DFT results

- reaction RuCl2(CO)3(g) + H2O(g) → Ru(s) + 3 CO(g) + 1/2 O2(g) + 2 HCl(g): optB88-vdW//rev-vdW-DF2 (remark: this method missed its lab check, putting depositions too far uphill) electronic contribution to the reaction energy 4.67 eV, free energy of reaction, ΔGr, at 200 °C and a partial pressure of 1 bar for each gas 2.08 eV, free energy of reaction, ΔGr, at 300 °C and a partial pressure of 1 bar for each gas 1.61 eV, free energy of reaction, ΔGr, at 400 °C and a partial pressure of 1 bar for each gas 1.15 eV
- the gas-phase reaction ZnMeEt → ZnHMe + C2H4: ωB97M(2)//PBE0-D3(BJ) (remark: not checked against measurements) HTS − H_reactants at 298 K, single step 194.9 kJ mol⁻¹
- reaction IrCp(CO)2* + H* → Ir(CO)2* + CpH* on Ir(211): harmonic transition-state theory on r2SCAN+rVV10//rev-vdW-DF2 (remark: the same calculation in rev-vdW-DF2 missed its lab check on barriers; a pose with a barely broken bond is lower; the saddle is only one stage's, and another may be higher; DFT didn't follow the whole path) base-10 logarithm of the per-site forward rate constant in s⁻¹ at 200 °C and unit coverages 0.3, base-10 logarithm of the per-site forward rate constant in s⁻¹ at 300 °C and unit coverages 2.6, base-10 logarithm of the per-site forward rate constant in s⁻¹ at 400 °C and unit coverages 4.3
- cubic SrTiO3 [Pm-3m], Y on Ti's site: r2SCAN with HSE06 band edges + a polaron self-interaction correction (remark: this method missed its lab check on levels) E_ZPL (electron capture, initial charge 0) 2.96 eV, Franck–Condon shift for electron capture at charge 0 1.20 eV, average phonon energy ⟨ħω⟩ for electron trapping at a defect of charge 0 61 meV, HR factor S, lower limit (e⁻ capture, charge state 0) 19.7, classical barrier for nonradiative electron capture in the 0 charge state 0.65 eV, emission FWHM at 300 K for electron capture in charge state 0 0.70 eV
- gaseous methoxo(methyl)bis(methylcyclopentadienyl)hafnium (Hf(MeCp)2Me(OMe)), C atom (bonded to 3 H and C; one of 2 alike), isolated molecular species: RPBE ΔSCF on r2SCAN+rVV10 geometries (remark: its lab check passed, but lacked some of these elements) C 1s binding energy (referenced to the vacuum level, calibrated to one measured line) 290.38 eV, C 1s core-level shift with respect to C bound to 4 H atoms in gaseous CH₄ -0.46 eV
- single C atom inserted into amorphous WSi₂, in one cell, at the highest saddle of the easiest endless path, with nearby atoms Si 1.84, W 1.97, W 2.18, W 2.45 Å away, without zero-point energy: RPBE on rescaled r2SCAN geometries (remark: not checked against measurements; a cell of the glass isn't fully settled; for H in metallic glasses such barriers are mostly above the measured ones; a learned potential made the glass) activation energy of permeation (per atom, from diamond) 2.40 eV, Ea,diff 2.33 eV
- reaction cyclo[CCH2CHCHCHCHCHCH]* → CH2CCHCHCHCHCHCH* on Al-terminated θ-CuAl2(001): harmonic transition-state theory on RPBE//rev-vdW-DF2 log10 of the rate constant of the forward reaction in s⁻¹ at 200 °C 0.4, log10 of the rate constant of the forward reaction in s⁻¹ at 300 °C 2.7, log10 of the rate constant of the forward reaction in s⁻¹ at 400 °C 4.3, log10 kr (s⁻¹) for the reverse reaction at 300 °C -3.5
- amorphous SiO₂ with 4.1 OH/nm², reaction O-H* + HfCp(NMe2)3 → O-Hf(C5H5)(NMe2)2* + HNMe2 (HfCp(NMe2)3 = (cyclopentadienyl)tris(dimethylamido)hafnium) at a full inhibitor layer of trimethoxy(phenyl)silane (bound by SiPh(OMe)3 + H* → SiC8H11O2* + CH4O; 2.1 per nm²), in-plane cell area 1.45 nm², pressure of the gas 10 Pa: transition-state theory on r2SCAN+rVV10 (remark: not checked against measurements; an unconfirmed saddle; one patch of a glass that a learned potential made; the slab has a lower form; with estimated vibrations) log10 of the site-normalized net reaction rate in s⁻¹ at 150 °C, with competing channels neglected -10.1, log10 of the site-normalized net reaction rate in s⁻¹ at 250 °C, with competing channels neglected -9.4, log10 of the site-normalized net reaction rate in s⁻¹ at 350 °C, with competing channels neglected -9.0
- zincblende AlP, Sb atom occupying a P lattice site, neutral charge state: HSE06 (partly with r2SCAN force constants) + T-matrix and Boltzmann transport (remark: the same calculation in r2SCAN missed its lab check) defect concentration for a 10% reduction in lattice thermal conductivity at 300 K 2.8e+18 cm⁻³, defect concentration for a 50% reduction in lattice thermal conductivity at 300 K 6.6e+19 cm⁻³
- amorphous Si₃N₄ surface with 4.3 NH₂ nm⁻² and 4.3 NH nm⁻², reaction NH2* + EtSH → SEt* + NH3 (EtSH = ethanethiol), 1.16 nm² supercell: HSE06-D3(BJ)//r2SCAN+rVV10 (remark: r2SCAN+rVV10 missed its lab check on barriers; its edge-sharing tetrahedra may be unusually reactive; one patch of a glass that a learned potential made; the slab has a lower form) Ea from the adsorbed state 1.07 eV, ΔE‡ relative to the separated reactants 0.31 eV
- aqueous-phase reaction of HF₂⁻ with Si(SiH₃)₂(OH)-SiH₃ (Si cluster model) that breaks the Si-Si bond, associative pathway, 3 additional explicit waters, etchant concentration 1 mol/L: DLPNO-CCSD(T)/CBS//B3LYP-D4 plus ωB97M-V/SMD solvation (remark: this method missed its lab check; rough, as its top isn't a saddle) Gibbs free energy barrier at 25 °C (largest rise from the reactants or any preceding minimum) 85.2 kJ mol⁻¹, lg(k/s⁻¹) per bond from Eyring theory at 25 °C and c(etchant) = 1 mol/L -2.1
- gaseous Rh(OAc)2, name: bis(acetato)rhodium: r2SCAN-D4//ωB97X-D3(BJ) (remark: not checked against measurements; a ground state's spin is unsure) adiabatic ionization potential 8.29 eV